DFT results

Calculations on Ag3AsSe4 (I-42m, #121) with r²SCAN+rVV10 yield a mean Bader atomic volume of silver of 23.4 Å3, a mean Bader atomic volume of arsenic of 18.7 Å3 and a mean Bader atomic volume of selenium of 29.1 Å3.
Calculations on Mg3Cu2Al (Fd-3m) with r2SCAN yield a mean Bader atomic volume of magnesium of 8.0 Å3, a mean Bader atomic volume of copper of 31.1 Å3 and a mean Bader atomic volume of aluminum of 13.0 Å3.